Crystal  Space group  Functional  Result
SnNb2Hf  P4/mmm  r2SCAN  average Hf Bader charge 0.97 e; average Nb Bader charge 0.10 e; average Sn Bader charge -1.16 e
AgZnSe2O8  C2/m  r2SCAN  average Ag Bader charge 1.16 e; average Zn Bader charge 1.49 e; average Se Bader charge 2.97 e; average O Bader charge -1.07 e
Mo6SbS8  R-3  r2SCAN  average Mo Bader charge 1.00 e; average Sb Bader charge 1.19 e; average S Bader charge -0.90 e
NpPdNa2O6  R-3  r2SCAN  average Na Bader charge 0.89 e; average Pd Bader charge 1.58 e; average Np Bader charge 2.78 e; average O Bader charge -1.02 e
FeMnCsCl6  P312  r2SCAN+U+rVV10  average Cs Bader charge 0.90 e; average Mn Bader charge 1.46 e; average Fe Bader charge 1.70 e; average Cl Bader charge -0.68 e
CoFe3Zr2  P63/mmc  r2SCAN  average Zr Bader charge 1.33 e; average Fe Bader charge -0.60 e; average Co Bader charge -0.87 e
GdFrS4  P4/nbm  r2SCAN+rVV10  average Fr Bader charge 0.82 e; average Gd Bader charge 1.90 e; average S Bader charge -0.68 e
Mg2Rh5CuSi2  P4/mbm  r2SCAN  average Mg Bader charge 1.64 e; average Rh Bader charge -1.09 e; average Cu Bader charge 0.06 e; average Si Bader charge 1.06 e
C6H4Cl2MnN2  P21/c  r2SCAN+rVV10  average Mn Bader charge 1.44 e; average C Bader charge 0.36 e; average N Bader charge -1.30 e; average H Bader charge 0.13 e; average Cl Bader charge -0.74 e
Cs2Li2SiO4  P-1  r2SCAN  average Cs Bader charge 0.83 e; average Li Bader charge 0.89 e; average Si Bader charge 3.28 e; average O Bader charge -1.68 e
C10H18P2Pb  C2/c  r2SCAN+rVV10  average Pb Bader charge 0.73 e; average C Bader charge -0.28 e; average P Bader charge 1.01 e; average H Bader charge 0.00 e
SnTlCsSe2  C2/m  r2SCAN+rVV10  average Cs Bader charge 0.77 e; average Tl Bader charge 0.45 e; average Sn Bader charge 0.71 e; average Se Bader charge -0.96 e
AlSrF5  C2/c  r2SCAN  average Sr Bader charge 1.75 e; average Al Bader charge 2.64 e; average F Bader charge -0.88 e
ZnCr3(SO4)6  R3  r2SCAN+U  average Zn Bader charge 1.53 e; average Cr Bader charge 2.08 e; average S Bader charge 4.14 e; average O Bader charge -1.36 e
WZrSrO6  P-31c  r2SCAN  average Sr Bader charge 1.71 e; average Zr Bader charge 2.66 e; average W Bader charge 3.14 e; average O Bader charge -1.25 e
Zn2Au  Pnma  r2SCAN  average Au Bader charge -0.86 e; average Zn Bader charge 0.43 e
AlBiBaO4  P21/m  r2SCAN  average Ba Bader charge 1.62 e; average Bi Bader charge 1.81 e; average Al Bader charge 2.54 e; average O Bader charge -1.49 e
TaAcSr2N4  Pmn21  r2SCAN  average Sr Bader charge 1.46 e; average Ac Bader charge 2.00 e; average Ta Bader charge 2.37 e; average N Bader charge -1.82 e
Sn2PaLiS5  Cmc21  r2SCAN+rVV10  average Li Bader charge 0.89 e; average Pa Bader charge 2.32 e; average Sn Bader charge 1.08 e; average S Bader charge -1.07 e
PtPd3Ca2Sb4  P-4m2  r2SCAN  average Ca Bader charge 1.47 e; average Pd Bader charge -0.71 e; average Pt Bader charge -1.02 e; average Sb Bader charge 0.05 e
ZnPrCsTe3  Cmcm  r2SCAN+rVV10  average Cs Bader charge 0.79 e; average Pr Bader charge 1.78 e; average Zn Bader charge 0.53 e; average Te Bader charge -1.03 e
Ga7PdLa2  P4mm  r2SCAN  average La Bader charge 1.50 e; average Pd Bader charge -1.10 e; average Ga Bader charge -0.27 e
Al3Au5  P4/mmm  r2SCAN  average Au Bader charge -1.10 e; average Al Bader charge 1.83 e
Cu2FeGeTe4  I-42m  r2SCAN+rVV10  average Cu Bader charge 0.20 e; average Fe Bader charge 0.69 e; average Ge Bader charge 0.40 e; average Te Bader charge -0.37 e